Calculated properties

At the ωB97X-D3(BJ) level, gaseous MnI(CO)⁻ (quartet, anion of: carbonyliodomanganese) shows a Hirshfeld charge of the manganese atom of 0.01 e, a Hirshfeld charge of the iodine atom of -0.45 e, a Hirshfeld partial charge on the carbonyl (CO) ligand of -0.55 e, an integrated spin density on the Mn atom (Hirshfeld partitioning) of 3.65, an integrated spin density on the I atom (Hirshfeld partitioning) of 0.07 and an integrated spin density on the CO ligand (Hirshfeld partitioning) of -0.72.

According to ωB97X-D3(BJ), gaseous MnF3⁻ (sextet, anion of: manganese trifluoride) has a Hirshfeld charge of the manganese atom of 0.36 e, a Hirshfeld net atomic charge on each fluorine of -0.45 e, an integrated spin density on the Mn atom (Hirshfeld partitioning) of 4.69 and a Hirshfeld spin population on each F atom of 0.10.

According to ωB97X-D3(BJ), gaseous MnH2 (name: manganese dihydride) has a Hirshfeld charge of the manganese atom of 0.42 e, a Hirshfeld net atomic charge on each hydrogen of -0.21 e, an integrated spin density on the Mn atom (Hirshfeld partitioning) of 4.99 and a Hirshfeld spin population on each H atom of 0.01.

According to ωB97X-D3(BJ), gaseous MnO3Cl⁻ (doublet, anion of: chlorotrioxomanganese) has a Hirshfeld charge of the manganese atom of 0.35 e, a lowest Hirshfeld (stockholder) charge at any one oxygen centre of -0.38 e, a highest q_Hirshfeld among the O atoms of -0.34 e, a Hirshfeld charge of the chlorine atom of -0.29 e, an integrated spin density on the Mn atom (Hirshfeld partitioning) of 0.73 and a lowest Hirshfeld spin population (Nα − Nβ) on one O atom of -0.04.

At the ωB97X-D3(BJ) level, gaseous MnI(CO)4 (name: tetracarbonyliodomanganese) shows a Hirshfeld charge of the manganese atom of 0.00 e, a Hirshfeld charge of the iodine atom of -0.15 e, a least positive Hirshfeld partial charge among the CO ligands of 0.02 e and a most positive Hirshfeld fragment charge of any coordinated CO of 0.06 e.

At the ωB97X-D3(BJ) level, gaseous MnBr(CO)4⁻ (doublet, anion of: bromotetracarbonylmanganese) shows a Hirshfeld charge of the manganese atom of -0.11 e, a Hirshfeld charge of the bromine atom of -0.39 e, a least positive Hirshfeld partial charge among the CO ligands of -0.17 e, a most positive Hirshfeld fragment charge of any coordinated CO of -0.09 e, an integrated spin density on the Mn atom (Hirshfeld partitioning) of 0.73 and an integrated spin density on the Br atom (Hirshfeld partitioning) of 0.06.

According to ωB97X-D3(BJ), gaseous MnOCl⁺ (sextet, rearranged, cation of: chlorooxomanganese) (remark: a ground state's spin is unsure) has a Hirshfeld charge of the manganese atom of 1.02 e, a Hirshfeld charge of the oxygen atom of -0.22 e, a Hirshfeld charge of the chlorine atom of 0.20 e, an integrated spin density on the Mn atom (Hirshfeld partitioning) of 4.69, an integrated spin density on the O atom (Hirshfeld partitioning) of 0.18 and an integrated spin density on the Cl atom (Hirshfeld partitioning) of 0.13.

According to ωB97X-D3(BJ), gaseous Mn(CO)2⁻ (triplet, anion of: dicarbonylmanganese) (remark: a ground state's spin is unsure) has a Hirshfeld charge of the manganese atom of -0.05 e, a Hirshfeld charge on each CO ligand of -0.47 e, an integrated spin density on the Mn atom (Hirshfeld partitioning) of 3.19 and a Hirshfeld-integrated spin density on each CO fragment of -0.60.

At the ωB97X-D3(BJ) level, gaseous MnCl(CO)2⁻ (quartet, anion of: dicarbonylchloromanganese) (remark: a ground state's spin is unsure) shows a Hirshfeld charge of the manganese atom of 0.04 e, a Hirshfeld charge of the chlorine atom of -0.44 e, a Hirshfeld charge on each CO ligand of -0.30 e, an integrated spin density on the Mn atom (Hirshfeld partitioning) of 3.57, an integrated spin density on the Cl atom (Hirshfeld partitioning) of 0.09 and a Hirshfeld-integrated spin density on each CO fragment of -0.33.

At the ωB97X-D3(BJ) level, gaseous Mn(CO)3⁻ (triplet, anion of: tricarbonylmanganese) (remark: a ground state's spin is unsure) shows a Hirshfeld charge of the manganese atom of -0.12 e, a least positive Hirshfeld partial charge among the CO ligands of -0.32 e, a most positive Hirshfeld fragment charge of any coordinated CO of -0.28 e, an integrated spin density on the Mn atom (Hirshfeld partitioning) of 2.54, a min. Hirshfeld spin on one CO ligand of -0.40 and a max. Hirshfeld spin population per carbonyl ligand of -0.07.

According to ωB97X-D3(BJ), gaseous Mn(MeCp) (name: (methylcyclopentadienyl)manganese) has a Hirshfeld charge of the manganese atom of 0.16 e, a Hirshfeld (stockholder) charge of the MeCp moiety of -0.16 e, an integrated spin density on the Mn atom (Hirshfeld partitioning) of 5.70 and a Hirshfeld-partitioned spin population of the methylcyclopentadienide ligand of 0.30.

At the ωB97X-D3(BJ) level, gaseous MnCpF⁺ (quintet, cation of: (cyclopentadienyl)fluoromanganese) shows a Hirshfeld charge of the manganese atom of 0.71 e, a Hirshfeld charge on the Cp ligand of 0.54 e, a Hirshfeld charge of the fluorine atom of -0.25 e, an integrated spin density on the Mn atom (Hirshfeld partitioning) of 4.15, a Hirshfeld spin on Cp of -0.30 and an integrated spin density on the F atom (Hirshfeld partitioning) of 0.15.

At the ωB97X-D3(BJ) level, gaseous MnOCl (name: chlorooxomanganese) shows a Hirshfeld charge of the manganese atom of 0.59 e, a Hirshfeld charge of the oxygen atom of -0.30 e, a Hirshfeld charge of the chlorine atom of -0.29 e, an integrated spin density on the Mn atom (Hirshfeld partitioning) of 4.59, an integrated spin density on the O atom (Hirshfeld partitioning) of -0.69 and an integrated spin density on the Cl atom (Hirshfeld partitioning) of 0.11.

According to ωB97X-D3(BJ), gaseous MnF⁺ (sextet, cation of: manganese monofluoride) has a Hirshfeld charge of the manganese atom of 1.22 e, a Hirshfeld charge of the fluorine atom of -0.22 e, an integrated spin density on the Mn atom (Hirshfeld partitioning) of 4.80 and an integrated spin density on the F atom (Hirshfeld partitioning) of 0.20.

At the ωB97X-D3(BJ) level, gaseous MnMe(CO)⁺ (sextet, cation of: carbonyl(methyl)manganese) shows a Hirshfeld charge of the manganese atom of 0.79 e, a Hirshfeld partial charge on the methyl (Me) ligand of -0.07 e, a Hirshfeld partial charge on the carbonyl (CO) ligand of 0.28 e, an integrated spin density on the Mn atom (Hirshfeld partitioning) of 4.88, a CH3 spin population (Hirshfeld) of 0.06 and an integrated spin density on the CO ligand (Hirshfeld partitioning) of 0.06.

According to ωB97X-D3(BJ), gaseous Mn(CO)2⁺ (quintet, cation of: dicarbonylmanganese) has a Hirshfeld charge of the manganese atom of 0.56 e, a Hirshfeld charge on each CO ligand of 0.22 e, an integrated spin density on the Mn atom (Hirshfeld partitioning) of 3.97 and a Hirshfeld-integrated spin density on each CO fragment of 0.02.

At the ωB97X-D3(BJ) level, gaseous MnCl(CO)2⁺ (sextet, cation of: dicarbonylchloromanganese) shows a Hirshfeld charge of the manganese atom of 0.60 e, a Hirshfeld charge of the chlorine atom of -0.17 e, a Hirshfeld charge on each CO ligand of 0.28 e, an integrated spin density on the Mn atom (Hirshfeld partitioning) of 4.63, an integrated spin density on the Cl atom (Hirshfeld partitioning) of 0.21 and a Hirshfeld-integrated spin density on each CO fragment of 0.08.

According to ωB97X-D3(BJ), gaseous MnCl(CO)⁺ (sextet, cation of: carbonylchloromanganese) has a Hirshfeld charge of the manganese atom of 0.80 e, a Hirshfeld charge of the chlorine atom of -0.12 e, a Hirshfeld partial charge on the carbonyl (CO) ligand of 0.32 e, an integrated spin density on the Mn atom (Hirshfeld partitioning) of 4.75, an integrated spin density on the Cl atom (Hirshfeld partitioning) of 0.19 and an integrated spin density on the CO ligand (Hirshfeld partitioning) of 0.06.

At the ωB97X-D3(BJ) level, gaseous Mn(CO)4⁻ (triplet, anion of: tetracarbonylmanganese) shows a Hirshfeld charge of the manganese atom of -0.14 e, a least positive Hirshfeld partial charge among the CO ligands of -0.22 e, a most positive Hirshfeld fragment charge of any coordinated CO of -0.21 e, an integrated spin density on the Mn atom (Hirshfeld partitioning) of 1.24, a min. Hirshfeld spin on one CO ligand of 0.06 and a max. Hirshfeld spin population per carbonyl ligand of 0.33.

According to ωB97X-D3(BJ), gaseous MnH (name: manganese monohydride) (remark: a ground state's spin is unsure) has a Hirshfeld charge of the manganese atom of 0.23 e, a Hirshfeld charge of the hydrogen atom of -0.23 e, an integrated spin density on the Mn atom (Hirshfeld partitioning) of 5.86 and an integrated spin density on the H atom (Hirshfeld partitioning) of 0.14.

According to ωB97X-D3(BJ), gaseous MnH(CO) (name: carbonylhydridomanganese) has a Hirshfeld charge of the manganese atom of 0.33 e, a Hirshfeld charge of the hydrogen atom of -0.20 e, a Hirshfeld partial charge on the carbonyl (CO) ligand of -0.12 e, an integrated spin density on the Mn atom (Hirshfeld partitioning) of 4.33, an integrated spin density on the H atom (Hirshfeld partitioning) of 0.00 and an integrated spin density on the CO ligand (Hirshfeld partitioning) of -0.33.

At the ωB97X-D3(BJ) level, gaseous MnOCl2⁺ (quintet, rearranged, cation of: dichlorooxomanganese) shows a Hirshfeld charge of the manganese atom of 0.77 e, a Hirshfeld charge of the oxygen atom of -0.10 e, a lowest Hirshfeld (stockholder) charge at any one chlorine centre of 0.00 e, a highest q_Hirshfeld among the Cl atoms of 0.33 e, an integrated spin density on the Mn atom (Hirshfeld partitioning) of 4.00 and an integrated spin density on the O atom (Hirshfeld partitioning) of -0.09.

According to ωB97X-D3(BJ), gaseous Mn(CO) (name: carbonylmanganese) has a Hirshfeld charge of the manganese atom of 0.01 e, a Hirshfeld partial charge on the carbonyl (CO) ligand of -0.01 e, an integrated spin density on the Mn atom (Hirshfeld partitioning) of 5.00 and an integrated spin density on the CO ligand (Hirshfeld partitioning) of 0.00.

According to ωB97X-D3(BJ), gaseous MnO2 (name: manganese dioxide) has a Hirshfeld charge of the manganese atom of 0.63 e, a Hirshfeld net atomic charge on each oxygen of -0.31 e, an integrated spin density on the Mn atom (Hirshfeld partitioning) of 3.12 and a Hirshfeld spin population on each O atom of -0.06.

At the ωB97X-D3(BJ) level, gaseous Mn(CO)3⁺ (quintet, cation of: tricarbonylmanganese) shows a Hirshfeld charge of the manganese atom of 0.43 e, a least positive Hirshfeld partial charge among the CO ligands of 0.16 e, a most positive Hirshfeld fragment charge of any coordinated CO of 0.21 e, an integrated spin density on the Mn atom (Hirshfeld partitioning) of 3.90, a min. Hirshfeld spin on one CO ligand of 0.00 and a max. Hirshfeld spin population per carbonyl ligand of 0.05.

According to ωB97X-D3(BJ), gaseous MnCl(CO)4 (name: tetracarbonylchloromanganese) has a Hirshfeld charge of the manganese atom of 0.04 e, a Hirshfeld charge of the chlorine atom of -0.24 e, a least positive Hirshfeld partial charge among the CO ligands of 0.01 e and a most positive Hirshfeld fragment charge of any coordinated CO of 0.08 e.

At the ωB97X-D3(BJ) level, gaseous MnCp (name: (cyclopentadienyl)manganese) shows a Hirshfeld charge of the manganese atom of 0.21 e, a Hirshfeld charge on the Cp ligand of -0.20 e, an integrated spin density on the Mn atom (Hirshfeld partitioning) of 5.68 and a Hirshfeld spin on Cp of 0.32.